r²SCAN+rVV10 predicts that FePd$_2$Pt$_2$ (Cm, #8) has a volume of 14 Å³ per atom. MACE-MPA-0 (machine-learned potential) predicts that Cu5Zn4In (P4/mmm) has a volume of 14 Å³ per atom. DFT-r2SCAN predicts that Sr$_3$RhN$_3$ (P6$_3$/m, #176) has a volume of 19 Å³ per atom. EAM (force field) gives Pd$_2$AuCu$_2$ (C2/m, #12) a volume of 14 Å³ per atom.